DFT results

Within r²SCAN, HfNbCu2 (Pm) is found to have a volumetric mass density of 10.56 g cm⁻³, an energy above the lowest-energy combination of other phases of 47 meV per atom, a cohesion energy of 5.23 eV per atom and a DOS at the Fermi level of 0.63 per eV per atom.
a Fe7Ge(321) slab (Im-3m, no. 229) was studied in r2SCAN+rVV10, where its specific surface energy equals 2.70 J m-2.
Sr2CdAs2 (Cmc2_1, no. 36) was studied in r2SCAN+rVV10, where its magnetic moment per atom equals 0.00 μ_B/atom.
Pb3ZrO5 (I4mm, no. 107) was studied in r2SCAN+rVV10, where its magnetic moment per atom equals 0.00 μ_B/atom.
K2LiSb3O9 (P-3, no. 147) was studied in an optimally tuned hybrid with spin-orbit coupling, where its calculated band gap equals 5.85 eV.
NbCo3P2 (P2_1/m, no. 11) was studied in r2SCAN+rVV10, where its magnetic moment per atom equals 0.33 μ_B/atom.
Ca3RuCu2 (Pnma, no. 62) was studied in r²SCAN, where its E_f equals -0.04 eV per atom.
Within HSE06, GdBrCl (R3m, no. 160) is found to have a calculated minimum vertical gap between the valence and conduction bands of 1.67 eV.